{"formula": "Mg2Al3B10", "sg": "#191", "case": "Ag substituting for Mg (AgMg), 12.5% Ag-doped", "xc": "DFT-HSE06", "remark": "doubtful: differences from other cells or methods may come from unequal k-meshes, smearings or other settings", "N(E) within ~0.4 eV of E_F [states/eV per atom]": 0.088}